Within r2SCAN+rVV10, K₂TiI₂Br₄ (space group No. 12) is found to have a computed minimum direct band gap with spin-orbit coupling of 1.28 eV.
Within r2SCAN shifted to the HSE06 gap, trigonal BiB$_{2}$O$_{4}$(OH) (space group P3$_{1}$, no. 144) is found to have a RI at 589 nm (polarization ⊥ c) of 1.98 and a RI at 589 nm (along c) of 2.00.